Computed values

RPBE//r²SCAN+rVV10 gives the etch step *Zn + *OH + HF(g) → *Zn-F + H2O(g) (HF turning OH into H2O, with its F going to Zn; once the site has reacted with 1 HF) on bare amorphous InGaZnO4 (1.16 nm² cell) (remark: not checked against measurements; a barrierless path may exist; one patch of a glass that a learned potential made; the saddle may be that of another motion) a barrier height above an intermediate of 0.32 eV and a transition state energy with respect to the separated reactants of 0.48 eV.

harmonic free energies on optB88-vdW//rev-vdW-DF2 predicts that the NO adlayer on the Si-terminated Mo5Si3(110) surface (slab area 1.01 × 10⁻¹⁴ cm² per cell) (remark: not checked against measurements; rough, and ignores reactions) has a steady coverage at thermodynamic equilibrium under 10 Pa NO at 400 °C of 4.0 per nm².

HSE gives vacant O site near the boundary between non-crystalline Al2O3 and non-crystalline InGaZnO4 (interface 2, depth 4.2 Å into a-Al2O3, first shell of 3 Al, Fermi energy at the a-InGaZnO4 VBM, molecular O2 as reference) (remark: one site in one model; not converged with the cell's size; not checked against measurements) a formation energy for a defect charge of 0 of 6.40 eV.

a collision-limit estimate on CCSD(T)//PBE0-D3(BJ) gives the gas-phase reaction V(OMe)4 → V(OMe)3 + OMe (remark: not checked against measurements) a log10 of an upper bound on the high-pressure rate constant in s⁻¹ at 200 °C of -19.8, a log10 of an upper bound on the high-pressure rate constant in s⁻¹ at 300 °C of -12.9 and a log10 of an upper bound on the high-pressure rate constant in s⁻¹ at 400 °C of -8.1.

r²SCAN+rVV10 gives a C atom (bonded to 3 H and Hf, and to 3 Mo of the surface) of intact adsorbed HfCp2Me2 on adsorbate-free Mo(110) (surface coverage 0.89 nm⁻²) (remark: partly dissociated, with a bond stretched by over 18%; at best metastable, as a reacted form is lower) a d_min(C–H) of 1.13 Å, a longest C–H bond of 1.15 Å, a r(C-Hf) of 2.57 Å, a shortest C–Mo bond length to the surface of 2.30 Å, a maximum bond length r_max(C–Mo_surf) of 2.49 Å and a z coordinate relative to the highest non-hydrogen atom of the slab without adsorbate of 1.8 Å.

r²SCAN+rVV10 predicts that one Li atom on free-standing graphene with a divacancy whose 4 rim atoms are replaced by N and O in turn (where it lands, in a periodic sheet of 70 atoms) has an adatom-side work function of 3.76 eV.

r²SCAN+rVV10//rev-vdW-DF2 predicts that the reaction CH3N(CH2)NH2* → CH3N(CH)NH2* + H* on Rh(111) (remark: not checked against measurements; the slab's lower magnetic state isn't used) has a reaction energy relative to isolated adsorbed species, without coadsorbate interactions of -0.11 eV.

r²SCAN predicts that the Co-rich antiphase boundary on (1 1 1) with displacement vector 1/2[1 0 0] in fluorite CoSi2 (remark: not checked against measurements) has an antiphase boundary energy at the chemical potential of elemental Si of 0.436 J m-2.

ωB97M-V//ωB97X-D3(BJ) predicts that the gas-phase dissociative electron attachment e⁻ + Si(GeH3)(OMe)3 → Si(GeH3)(OMe)2 + OCH3⁻ (remark: not checked against measurements) has a thermochemical threshold at 0 K of 3.59 eV.

transition-state theory on optB88-vdW//r²SCAN+rVV10 gives Si3H8 adsorbed on non-crystalline Si3N4 with 4.3 surface NH2 and 4.3 surface NH per square nanometer (1.16 nm² of surface per supercell) (remark: not checked against measurements; one patch of a glass that a learned potential made; the slab has a lower form) an Arrhenius activation energy for molecular desorption (250 °C) of 0.59 eV, a base-10 logarithm of the rate constant for desorption of the intact molecule in s⁻¹ at 150 °C of 10.0, a base-10 logarithm of the rate constant for desorption of the intact molecule in s⁻¹ at 250 °C of 11.4, a base-10 logarithm of the rate constant for desorption of the intact molecule in s⁻¹ at 350 °C of 12.3 and a base-10 logarithm of the rate constant for desorption of the intact molecule in s⁻¹ at 450 °C of 12.9.

ωB97M-V//ωB97X-D3(BJ) predicts that bond cleavage in isolated SiH(CF3)⁻ giving SiH⁻ + CF3 (remark: not checked against measurements) has a 0 K dissociation energy of 3.66 eV.

scalar-relativistic MP2 predicts that a free pair of neutral neon and hafnium atoms (pair energy minus the sum of the isolated-atom energies, lowest state found) (remark: not checked against measurements; lacks spin-orbit coupling, which matters here) has a V(r = 1.6 Å) of 5.853 eV, a V(r = 1.8 Å) of 2.684 eV, a V(r = 2 Å) of 1.351 eV, a V(r = 2.2 Å) of 0.787 eV, a V(r = 2.4 Å) of 0.503 eV and a V(r = 2.6 Å) of 0.327 eV.

one-shot HSE06 on r²SCAN+rVV10 orbitals and geometries predicts that a slab model of the tetragonal HfO2 (112) surface (P42/nmc, free-standing, 8 cation layers) (indices w.r.t. 3.6×3.6×5.2 Å cell, O swapped for 2 F on both sides, 1× per side per 36 Å²) (remark: not checked against measurements; it may have no barrier to the lower form; only metastable; the k-mesh can miss a band edge) has an ionisation energy I (mean of top and bottom faces) of 9.45 eV, a χ (mean of both faces) of 3.29 eV and a calculated energy gap (counting any surface states) of 6.15 eV.

r²SCAN+rVV10//rev-vdW-DF2 gives *SiF3CH3 → *SiF2CH3 + *F on NbSi2(10-12) (Si-terminated) (remark: not checked against measurements) a reaction energy relative to isolated adsorbed species, without coadsorbate interactions of -0.14 eV.

LAK on r²SCAN geometries gives an In atom (neighbours O at 2.08, 2.11, 2.13 and 2.16 Å; nearest metal Zn at 3.13 Å; 2.22 Å from the defect) with the most spin in its sphere at an O vacancy (charge +1; the missing O was bonded to 3 In and 1 Ga; nearest metals Ga at 1.7 Å, In at 2.2 Å, In at 2.5 Å, In at 2.9 Å and In at 3.4 Å) in amorphous InGaZnO_x (In/Ga/Zn molar ratio 3/1/1) (remark: not checked against measurements; a learned potential made the glass; the isotropic part lacks core polarization; this form is never the stable one in HSE06) an A_iso(¹¹⁵In) of 1880 MHz, a ¹¹⁵In HFCC (smallest-magnitude principal component) of 1811 MHz, a principal value of A(¹¹⁵In) with the second-largest magnitude of 1817 MHz and a ¹¹⁵In hyperfine coupling tensor principal component (largest in magnitude) of 2013 MHz.

optB88-vdW//rev-vdW-DF2 predicts that the formation of Mo(NH3)Cl2* and Cl* from Mo(NH3)Cl3* on the Mo/N-terminated β-Mo2N(001) slab (remark: this method puts whole depositions too far uphill) has a reaction energy relative to isolated adsorbed species, without coadsorbate interactions of -0.23 eV.